Calculated properties

formula; space group; case; method; remark; result
delafossite copper(I) aluminate; R-3m, rhombohedral; hydrogen interstitial, optimal growth conditions for forming the defect; r²SCAN with HSE06 band edges; -; defect formation energy at mid-gap 1.84 eV
tetragonal zinc aluminum telluride; I-4, tetragonal; magnesium incorporated on the aluminum sublattice, 2b site (0, 0, 0.5), under growth conditions most favorable to the defect; r²SCAN+rVV10 with HSE06 band edges; -; "formation energy in the 0 charge state with the Fermi level at the valence band maximum 1.29 eV; formation energy in the -1 charge state with the Fermi level at the valence band maximum 1.38 eV"
tetragonal GaMg₂CuSe₄; I-42m, tetragonal; zinc incorporated on the copper sublattice; r²SCAN with HSE06 band edges; further charges may be stable; "unpaired-spin count for q = +1 0.00; unpaired-spin count for q = 0 1"
(001) tetragonal Cu₆BaAs₂ surface; P4/mmm, tetragonal; terminated by a half layer of Ba over As; r²SCAN; -; surface formation energy 0.64 J/m2
(010) orthorhombic dirubidium uranium hexafluoride surface; Cmcm, orthorhombic; terminated by 2 F over 2 Rb, from the bulk band edges; HSE06; -; conduction band minimum below the vacuum level 1.80 eV
RbHfF5; Cmce; Sc on Hf's site; r²SCAN with HSE06 band edges; -; spectral width of the emission at T = 300 K (e⁻ capture, initial q = 0) 0.97 eV
Ag2MgInF7; Imma; In and Mg on each other's sites, charge: 0; r²SCAN; -; defect formation energy E_form of a closely spaced antisite pair 0.41 eV
trigonal ordered Mg₀.₅Zn₀.₅O; P3m1, trigonal; lithium incorporated on the magnesium sublattice; r²SCAN with HSE06 band edges; further charges may be stable; "ZPL of the conduction-band-to-defect transition (initial charge state 0) 2.57 eV; relaxation energy for electron capture in charge state 0 0.78 eV; mean phonon energy ħω for electron capture at q = 0 53 meV; S (Huang–Rhys, lower bound) for e⁻ capture at q = 0 14.7; classical barrier for electron capture by multiphonon emission at a center of charge 0 1.04 eV; PL peak position for radiative electron capture by the 0 charge state 1.79 eV"
(10-10) trigonal In₃La₉C₂ surface; P-3m1, trigonal; terminated by 2 La over LaInC, 2 La and LaInC; r²SCAN; -; WF 2.60 eV
orthorhombic BeGeN₂; Pna2₁, orthorhombic; nitrogen self-interstitial; HSE06; -; "charge-state transition level (2+/1+) referenced to the VBM 0.35 eV; charge-state transition level (2+/1+) under the CBM 4.68 eV; charge-state transition level (1+/0) referenced to the VBM 1.81 eV; charge-state transition level (1+/0) under the CBM 3.22 eV; charge-state transition level (0/1-) referenced to the VBM 2.63 eV; charge-state transition level (0/1-) under the CBM 2.39 eV"
monoclinic tungsten diarsenide; C2/m, monoclinic; -; r²SCAN; -; cell volume per atom 17.0 Å³ per atom
(310) cubic perovskite lanthanum titanium trioxide surface; -; terminated by 2 O over LaTiO; r²SCAN; -; WF 2.26 eV
(112) tetragonal ordered Ga₀.₅Al₀.₅P surface; P-4m2, tetragonal; terminated by GaAlP₂ over GaAlP₂; r²SCAN; -; "surface LUMO depth below the bulk conduction band minimum 0.40 eV; mean tensile surface stress (τ11 + τ22)/2 0.6 N/m"
(10-10) MAX-phase V₂GeC surface; -; terminated by Ge (out of V₂Ge) over 2 V (out of V₂Ge) and 2 C; r²SCAN; -; surface formation energy 1.86 J/m2
cubic Pd₂MgSb; Fm-3m, cubic; isolated Si solute atom; r²SCAN; "it replaces Sb; with a chemical potential of -0.37 eV for the replaced atom"; solution energy referenced to the solute's elemental chemical potential -0.66 eV
(210) orthorhombic AlY₃C₃ surface; Pmma, orthorhombic; terminated by AlY3C3 over AlY3C3; r²SCAN+rVV10; -; WF 2.91 eV
monoclinic hafnium dioxide; P2₁/c, monoclinic; carbon incorporated on the oxygen sublattice adjacent to niobium incorporated on the hafnium sublattice; PBE0; "C_O–Nb_Hf(+7) may not be converged; the host may rearrange around C_O(+6); C_O(+6) may not be converged"; binding energy (positive means attraction) for (C_O–Nb_Hf)⁷⁺ formed from C_O⁶⁺ + Nb_Hf¹⁺ -1.08 eV
w-aluminium nitride; -; scandium incorporated on the aluminum sublattice adjacent to scandium incorporated on the aluminum sublattice; PBE0; -; binding energy (positive means attraction) for (Sc_Al–Sc_Al)⁰ formed from Sc_Al⁰ + Sc_Al⁰ -0.01 eV
HfSiSe0.75S0.25; P4/nmm; random alloy; r²SCAN+rVV10; -; cell volume per atom 17.6 Å³ per atom
(100) orthorhombic PtTm₂ surface; Pnma, orthorhombic; terminated by Tm over Tm; r²SCAN; -; WF 2.79 eV
orthorhombic Sn₇Ti₃O₂₀; Cmmm, orthorhombic; neutral titanium-site vacancy, Wyckoff position 4l (0, 0.5, 0.3), in the Ti-rich limit; r²SCAN; -; defect formation enthalpy ΔHf 16.28 eV
orthorhombic calcium gallium sulfide; Fddd, orthorhombic; gallium-on-sulfur antisite defect, Wyckoff site 32h, x = 0.0, y = 0.34, z = 0.5; DD-RSH-CAM; further charges may be stable; "charge-state transition level (3+/2+) referenced to the VBM 1.71 eV; charge-state transition level (3+/2+) under the CBM 2.98 eV; charge-state transition level (2+/1+) referenced to the VBM 1.76 eV; charge-state transition level (2+/1+) under the CBM 2.93 eV; charge-state transition level (1+/1-) referenced to the VBM 3.05 eV; charge-state transition level (1+/1-) under the CBM 1.64 eV"
(110) perovskite-type Rh₃ScB surface; -; terminated by 2 Rh over ScRhB; r²SCAN; -; WF 4.21 eV
Rh3ZnIn3; R-3m; (10-11) surface, ending in Rh2ZnIn over RhIn2; r²SCAN; -; WF 4.61 eV